Computed values

bare monoclinic HfO2(001), surface Hf atom (bonded to 4 O, and to C of the adsorbate; 0.9 Å below the adsorbate-free surface's top heavy atom) beside intact adsorbed SiMe3(NHSiMe3), coverage 0.95 per nm²; r2SCAN ΔSCF on r2SCAN+rVV10 geometries (remark: its lab check passed, but had no case like this; the surface is metastable, as it has a lower form; at best metastable, as a reacted form is lower; a bond of the surface opens; less sure for a transition metal in a compound); ΔE$_{B}$(Hf 4f7/2) relative to the substrate line: 0.24 eV; Hf 4f7/2 CLS in the initial-state approximation, relative to the substrate peak: 0.09 eV; Hf 4f7/2 final-state shift vs. the substrate line: 0.15 eV